Calculated properties

- amorphous SiOCN with 11% H (modelled as Si40O40N18C10H14), reaction Si-C + H2S → Si-SH + H-C of one molecule with one Si-C bond, at one 1.86 Å bond picked as typical, with the attacked Si bonded to 2 O, 1 N and 1 C, and the leaving C to 2 H and 2 Si at angles of 109°, 110° and 112° to the bond: PBE0-D3(BJ) on r2SCAN+rVV10 geometries (remark: barely checked against measurements; the glass is a bond-switching model; probably about 0.2 eV too low, to judge by coupled cluster on molecules) ETS (vs. free gas + empty glass) 2.53 eV, Ea (from the molecule's lowest state next to the bond) 3.19 eV
- amorphous Y2Si2O7, reaction Y-O + NH3 → Y-NH2 + H-O of one molecule with one Y-O bond, at one 2.39 Å bond picked for a low transition state, with the attacked Y bonded to 8 O, and the leaving O to 1 Si and 2 Y at angles of 92° and 112° to the bond: r2SCAN on r2SCAN+rVV10 geometries (remark: barely checked against measurements; a learned potential made the glass; other bonds change too; probably about 0.2 eV too low, to judge by coupled cluster on molecules; the search is unsure in glasses with a metal) ETS (vs. free gas + empty glass) 0.46 eV, Ea (from the molecule's lowest state next to the bond) 0.51 eV
- non-crystalline silicon oxycarbide containing 9 atom % C but no H (simulation cell Si₄₂C₁₀O₆₄), reaction Si-C + H2S → Si-SH + H-C of one molecule with one Si-C bond, at one 1.97 Å Si–C bond picked for a low product, with the attacked Si bonded to 3 O and 1 C, and the leaving C to 4 Si at 100°, 110° and 111° to the bond: PBE0-D3(BJ) on r2SCAN+rVV10 geometries (remark: barely checked against measurements; the glass is a bond-switching model; probably about 0.2 eV too low, to judge by coupled cluster on molecules; the highest of 2 saddles) ETS (vs. free gas + empty glass) 1.74 eV, Ea (from the molecule's lowest state next to the bond) 2.22 eV
- H-containing amorphous SiBCN (8 at.% H, simulated as Si₂₈B₂₄N₅₄C₈H₁₀), reaction Si-N + CH3OH → Si-OCH3 + H-N of one molecule with one Si-N bond, for cleavage of one 1.84 Å bond chosen for its low transition- and final-state energies, with attack on Si bound to 4 N and the leaving N bridging 3 Si at 108° and 129° to the cleaved bond: PBE0-D3(BJ) on r2SCAN+rVV10 geometries (remark: barely checked against measurements; the glass is a bond-switching model; this glass's gap and easiest reactions may be those of defects; probably about 0.2 eV too low, to judge by coupled cluster on molecules) ETS (vs. free gas + empty glass) -0.62 eV, Ea (from the molecule's lowest state next to the bond) 0.43 eV
- glassy SiO_x at x = 1.5 (Si₄₄O₆₆ structural model), reaction Si-Si + HCl → Si-Cl + H-Si of one molecule with one Si-Si bond, cleaving one typical 2.33 Å bond, attacked Si center with 3 O and 1 Si ligands, leaving Si with 1 O and 3 Si, angles to the bond at the leaving atom 104°, 108° and 114°: PBE0-D3(BJ) on r2SCAN+rVV10 geometries (remark: barely checked against measurements; the glass is a bond-switching model; other bonds change too; probably about 0.2 eV too low, to judge by coupled cluster on molecules) ETS (vs. free gas + empty glass) 1.72 eV, Ea (from the molecule's lowest state next to the bond) 1.90 eV
- a-WO₃, reaction W-O + H2S → W-SH + H-O of one molecule with one W-O bond, for one representative 1.93 Å W–O bond, attacked W coordinated by 6 O, leaving O by 2 W, W–O–W angle 109°: r2SCAN on r2SCAN+rVV10 geometries (remark: barely checked against measurements; a learned potential made the glass; its cells are open ones, with large voids; probably about 0.2 eV too low, to judge by coupled cluster on molecules; the search is unsure in glasses with a metal; the attacked bond doesn't fully break; a higher saddle may lie on the way) ETS (vs. free gas + empty glass) 0.97 eV, Ea (from the molecule's lowest state next to the bond) 1.22 eV
- a-SrTiO₃, reaction Sr-O + H2 → Sr-H + H-O of one molecule with one Sr-O bond, site: one bond selected for low TS energy, length: 2.54 Å, attacked Sr neighbours: 7 O, leaving O neighbours: 1 Ti + 3 Sr, angles to the bond at O: 100°, 104°, 146°: rev-vdW-DF2 on r2SCAN+rVV10 geometries (remark: barely checked against measurements; a learned potential made the glass; other bonds change too; probably about 0.2 eV too low, to judge by coupled cluster on molecules; the search is unsure in glasses with a metal; reducing the cations instead may be far more favourable; the attacked bond doesn't fully break) ETS (vs. free gas + empty glass) 0.38 eV
- fluorinated bixbyite In2O3(111), with 3.4 F per nm², ligand transfer F* + SiBr4 → Br* + SiFBr3, which hands Br to a top In atom (originally bonded to 3 O and 3 F), 1.78 nm² cell: rev-vdW-DF2//r2SCAN+rVV10 (remark: r2SCAN+rVV10 missed its lab check on barriers; a higher saddle may lie on the way; a lower path may exist; the barrier may be largely the molecule's release from another site) transition-state energy relative to the separated reactants 0.35 eV, activation energy of the reverse reaction, measured from the adsorbed products 1.79 eV
- a-Si₂N₂O, reaction Si-O + H2S → Si-SH + H-O of one molecule with one Si-O bond, single typical site: bond length 1.61 Å, Si under attack with 1 O and 3 N neighbors, departing O with 2 Si neighbors and a bond angle of 163°: r2SCAN+rVV10 (remark: barely checked against measurements; a learned potential made the glass; other bonds change too; probably about 0.2 eV too low, to judge by coupled cluster on molecules; the highest of 2 saddles; a higher saddle may lie on the way) ETS (vs. free gas + empty glass) 3.45 eV
- hydrogenated amorphous silicon carbide (SiC:H) with 42% H (modelled as Si40C44H60), reaction Si-Si + HBr → Si-Br + H-Si of one molecule with one Si-Si bond, at one 2.31 Å bond picked as typical, with the attacked Si bonded to 1 H, 2 C and 1 Si, and the leaving Si to 2 C and 2 Si at angles of 103°, 113° and 114° to the bond: r2SCAN on r2SCAN+rVV10 geometries (remark: barely checked against measurements; the glass is a bond-switching model; other bonds change too; probably about 0.2 eV too low, to judge by coupled cluster on molecules; the highest of 2 saddles) ETS (vs. free gas + empty glass) 2.09 eV, Ea (from the molecule's lowest state next to the bond) 1.39 eV
- glassy SiO_x at x = 1.75 (Si₄₀O₇₀ structural model), reaction Si-Si + NH3 → Si-NH2 + H-Si of one molecule with one Si-Si bond, lowest located in a site search for this bond type: rev-vdW-DF2 on r2SCAN+rVV10 geometries (remark: barely checked against measurements; the glass is a bond-switching model; probably about 0.2 eV too low, to judge by coupled cluster on molecules) ETS (vs. free gas + empty glass) 1.29 eV
- B/P co-doped amorphous silica (3 B and 2 P per 14 Si, Si₂₈B₆P₄O₇₅ supercell), reaction Si-O + H2S → Si-SH + H-O of one molecule with one Si-O bond, for one representative 1.61 Å Si–O bond, attacked Si coordinated by 4 O, leaving O by 2 Si, Si–O–Si angle 150°: PBE0-D3(BJ) on r2SCAN+rVV10 geometries (remark: barely checked against measurements; the glass is a bond-switching model; probably about 0.2 eV too low, to judge by coupled cluster on molecules) ETS (vs. free gas + empty glass) 2.16 eV, Ea (from the molecule's lowest state next to the bond) 2.50 eV
- amorphous GeSe2, reaction Se-Se + HBr → Se-Br + H-Se of one molecule with one Se-Se bond, at one 2.35 Å bond picked as typical, with the attacked Se bonded to 1 Se and 1 Ge, and the leaving Se to 1 Se and 1 Ge at an angle of 91° to the bond: r2SCAN+rVV10 (remark: barely checked against measurements; a learned potential made the glass; probably about 0.2 eV too low, to judge by coupled cluster on molecules; includes a lasting rearrangement of the glass) ETS (vs. free gas + empty glass) 1.01 eV
- Ti(0001) surface, no adsorbates or surface termination groups, reaction N2H4 → NHNH2* + H* (dissociative adsorption), 1.19 nm² slab cell: RPBE//r2SCAN+rVV10 (remark: r2SCAN+rVV10 missed its lab check on barriers; its electronic state is in doubt; r2SCAN+rVV10's magnetism here may be an artefact) transition-state energy relative to the separated reactants -0.48 eV, backward reaction barrier 2.31 eV
- hydrogenated amorphous Si network (H₁₂Si₁₀₈) in which 10% of the atoms are H, reaction Si-H + H2S → Si-SH + H2 of one molecule with one Si-H bond, at one typical 1.49 Å bond, attacked Si bonded to 2 H and 2 Si, leaving H bonded to 1 Si: r2SCAN on r2SCAN+rVV10 geometries (remark: barely checked against measurements; a learned potential made the glass; some cells of the glass have a lower form; probably about 0.2 eV too low, to judge by coupled cluster on molecules) ETS (vs. free gas + empty glass) 1.98 eV
- a-Zr₂Al₂O₇, reaction Zr-O + H2 → Zr-H + H-O of one molecule with one Zr-O bond, lowest located in a site search for this bond type: rev-vdW-DF2 on r2SCAN+rVV10 geometries (remark: barely checked against measurements; a learned potential made the glass; probably about 0.2 eV too low, to judge by coupled cluster on molecules; the search is unsure in glasses with a metal) ETS (vs. free gas + empty glass) 1.11 eV
- β-Si3N4(0001) with 6.0 NH2 and 6.0 NH per nm², etch step (*N)2(*NH)Ge(NH2) + HCl(g) → (*N)2(*NH)GeCl + NH3(g) (HCl replacing NH2; Ge in place of the reacting Si atom), 1.50 nm² cell: rev-vdW-DF2//r2SCAN+rVV10 (remark: r2SCAN+rVV10 missed its lab check on barriers; a higher saddle may lie on the way; the saddle covers only a later part of the step) transition-state energy relative to the separated reactants 0.17 eV
- a-SnO₂, reaction Sn-O + H2O → Sn-OH + H-O of one molecule with one Sn-O bond, local geometry of one bond selected for a low transition state: length 2.05 Å, Sn–O–Sn angles involving it 106° and 126°, 5 O nearest neighbours at the attacked Sn, 3 Sn at the leaving O: PBE0-D3(BJ) on r2SCAN+rVV10 geometries (remark: barely checked against measurements; a learned potential made the glass; other bonds change too; probably about 0.2 eV too low, to judge by coupled cluster on molecules; the search is unsure in glasses with a metal; the attacked bond doesn't fully break) ETS (vs. free gas + empty glass) -0.78 eV
- silicon-rich hydrogenated amorphous silicon nitride (SiN:H) with 13% H (modelled as Si52N56H16), reaction Si-Si + HCl → Si-Cl + H-Si of one molecule with one Si-Si bond, at one 2.43 Å bond picked for a low transition state, with the attacked Si bonded to 3 N and 1 Si, and the leaving Si to 1 H, 2 N and 1 Si at angles of 106°, 110° and 117° to the bond: r2SCAN on r2SCAN+rVV10 geometries (remark: barely checked against measurements; the glass is a bond-switching model; probably about 0.2 eV too low, to judge by coupled cluster on molecules; the highest of 2 saddles; the attacked bond doesn't fully break; a higher saddle may lie on the way) ETS (vs. free gas + empty glass) 1.12 eV, Ea (from the molecule's lowest state next to the bond) 1.24 eV
- a-GeS₂, reaction Ge-S + HCl → Ge-Cl + H-S of one molecule with one Ge-S bond, for one representative 2.27 Å Ge–S bond, attacked Ge coordinated by 4 S, leaving S by 2 Ge, Ge–S–Ge angle 82°: rev-vdW-DF2 on r2SCAN+rVV10 geometries (remark: barely checked against measurements; a learned potential made the glass; probably about 0.2 eV too low, to judge by coupled cluster on molecules; a higher saddle may lie on the way) ETS (vs. free gas + empty glass) 0.73 eV, Ea (from the molecule's lowest state next to the bond) 1.06 eV
- Al(111) surface, no adsorbates or surface termination groups, reaction CCTBA → CO* + C11H10Co2O5* (dissociative adsorption), 1.10 nm² slab cell: rev-vdW-DF2//r2SCAN+rVV10 (remark: r2SCAN+rVV10 missed its lab check on barriers) transition-state energy relative to the separated reactants -0.13 eV, backward reaction barrier 0.32 eV
- organosilicate glass (SiCOH) with CH2 as a quarter of its bridges (modelled as Si32C16O48H32), reaction Si-O + H2S → Si-SH + H-O of one molecule with one Si-O bond, at one 1.62 Å bond picked as typical, with the attacked Si bonded to 4 O, and the leaving O to 2 Si at an angle of 136° to the bond: r2SCAN+rVV10 (remark: barely checked against measurements; the glass is a bond-switching model; probably about 0.2 eV too low, to judge by coupled cluster on molecules; leaves out any barrier to the bond's final parting) ETS (vs. free gas + empty glass) 2.26 eV, Ea (from the molecule's lowest state next to the bond) 1.89 eV
- amorphous As2Se3, reaction As-As + HF → As-F + H-As of one molecule with one As-As bond, at one 2.57 Å bond picked for a low product, with the attacked As bonded to 2 Se and 1 As, and the leaving As to 2 Se and 1 As at angles of 97° and 98° to the bond: rev-vdW-DF2 on r2SCAN+rVV10 geometries (remark: barely checked against measurements; a learned potential made the glass; other bonds change too; probably about 0.2 eV too low, to judge by coupled cluster on molecules; a higher saddle may lie on the way) ETS (vs. free gas + empty glass) 1.35 eV, Ea (from the molecule's lowest state next to the bond) 1.59 eV
- organosilicate glass (SiCOH) with one methyl group to each Si (modelled as Si22C22O33H66), reaction Si-CH3 + HBr → Si-Br + CH4 of one molecule with one Si-CH3 bond, at one 1.84 Å bond picked for a low transition state, with the attacked Si bonded to 3 O and 1 C, and the leaving C to 3 H and 1 Si at angles of 111°, 111° and 112° to the bond: PBE0-D3(BJ) on r2SCAN+rVV10 geometries (remark: barely checked against measurements; the glass is a bond-switching model; probably about 0.2 eV too low, to judge by coupled cluster on molecules) ETS (vs. free gas + empty glass) 1.07 eV, Ea (from the molecule's lowest state next to the bond) 1.58 eV
- amorphous ZnSnO3, reaction Zn-O + H2 → Zn-H + H-O of one molecule with one Zn-O bond, mean over 3 typical bonds: r2SCAN+rVV10 (remark: barely checked against measurements; a learned potential made the glass; probably about 0.2 eV too low, to judge by coupled cluster on molecules; the search is unsure in glasses with a metal; reducing the cations instead may be far more favourable; at some sites the attacked bond doesn't fully break; a higher saddle may lie on the way; at some sites a higher saddle may lie on the way; at some sites the energy may include a settling of the glass) ETS (vs. free gas + empty glass) 1.69 eV
- amorphous CaMgSi2O6, reaction Ca-O + NH3 → Ca-NH2 + H-O of one molecule with one Ca-O bond, mean over 3 typical bonds: r2SCAN on r2SCAN+rVV10 geometries (remark: barely checked against measurements; a learned potential made the glass; probably about 0.2 eV too low, to judge by coupled cluster on molecules; the search is unsure in glasses with a metal; many such bonds gave no path; at some sites the attacked bond doesn't fully break; at some sites it includes a lasting rearrangement of the glass; at some sites a higher saddle may lie on the way) ETS (vs. free gas + empty glass) 2.11 eV
- a-InGaZnO₄, reaction Ga-O + NH3 → Ga-NH2 + H-O of one molecule with one Ga-O bond, at a representative 1.84 Å Ga–O bond, with the attacked Ga coordinated by 4 O, and the leaving O by 2 Ga and 1 Zn at 115° and 122° to that bond: rev-vdW-DF2 on r2SCAN+rVV10 geometries (remark: barely checked against measurements; a learned potential made the glass; other bonds change too; probably about 0.2 eV too low, to judge by coupled cluster on molecules; the search is unsure in glasses with a metal; the attacked bond doesn't fully break; includes a lasting rearrangement of the glass) ETS (vs. free gas + empty glass) 2.31 eV
- a-Y₂O₃, reaction Y-O + H2 → Y-H + H-O of one molecule with one Y-O bond, local geometry of one bond selected for a low transition state: length 2.29 Å, Y–O–Y angles involving it 104° and 151°, 6 O nearest neighbours at the attacked Y, 3 Y at the leaving O: rev-vdW-DF2 on r2SCAN+rVV10 geometries (remark: barely checked against measurements; a learned potential made the glass; probably about 0.2 eV too low, to judge by coupled cluster on molecules; the search is unsure in glasses with a metal; the attacked bond doesn't fully break) ETS (vs. free gas + empty glass) 0.35 eV